{"compound": "native cobalt oxide, modelled as wurtzite CoO(0001) with 5.7 bridging OH/nm²", "system": "reaction RuCpEt(CO)2 → Ru(C5H5)Et(CO)* + CO (RuCpEt(CO)2 = dicarbonyl(cyclopentadienyl)(ethyl)ruthenium), 1.40 nm² surface unit cell", "method": "r2SCAN+rVV10", "remark": "not checked against measurements", "adsorbed-product state energy with respect to the isolated reactants [eV]": 0.36}